{"formula": "rhombohedral ordered Ge0.125Si0.875", "sg": "R3, no. 146", "case": "neutral Si monovacancy (site 3 of 3), 32-atom simulation cell", "xc": "vdW-DF-C09", "N(E) within ~0.4 eV of E_F [states/eV per atom]": 0.182}